First-principles data

crystal; system; functional; remark; result
gas-phase ligand exchange between Ir(acac)(CO)2 and GeH4 forming IrH(CO)2 and GeH3OC(CH3)(CHC(CH3)(O)); acac: acetylacetonate; PBE0-D3(BJ)//ωB97X-D3(BJ); "not checked against measurements; the saddle lies below the separated products"; activation enthalpy at 298 K (from separated reactants, singlet path) 129.7 kJ/mol
NH2 on GaAs(110) with OH on all top Ga sites and H on all top As sites, one per site; coverage 0.74 per nm², reacted: NH3 (with H from the surface, unbound); r²SCAN+rVV10; "not checked against measurements; the surface is metastable, as it has a lower form; other products may be lower"; reactive adsorption energy from the gas (negative if exothermic) -2.24 eV
α-cristobalite SiO2(101) with 4.9 single silanols per nm²; "Ni atom (in H3N2Ni; bonded to 2 N, and to 2 O of the surface) of the adsorbed product of the step O-Ni(acac)* + N2H4 → O-Ni(NHNH2)* + Hacac (earlier: Ni(acac)2 binds at O-H and loses acac as Hacac), coverage 0.61 per nm²"; r²SCAN on r²SCAN+rVV10 geometries; "the product may have lower forms; less sure, as electrons probably drifted into a level that the hole pulls down"; "Bader charge of Ni (with the core hole, counting its charge) 1.03 e; adsorbate's gain of Bader electrons with the core hole (which overstates the charge transfer) 0.37"
amorphous In-Ga-O with In:Ga = 1:1; "Ga atom (neighbours O at 1.83, 1.85 and 1.89 Å; H at 1.65 Å; nearest metal Ga at 3.19 Å; 1.64 Å from the defect) at an O vacancy holding one H (charge +1; as H on metal; the missing O was bonded to 1 In and 2 Ga; nearest metals Ga at 1.6 Å, In at 2.2 Å, Ga at 2.8 Å, In at 3.4 Å and Ga at 3.6 Å)"; LAK ΔSCF on r²SCAN geometries; "not checked against measurements; a learned potential made the glass; includes a lasting rearrangement of the glass; without the cell's charged background, about 0.2 eV higher per unit of positive charge"; core-level Ga 2p binding-energy shift (relative to its element's mean in the defect-free film) 0.53 eV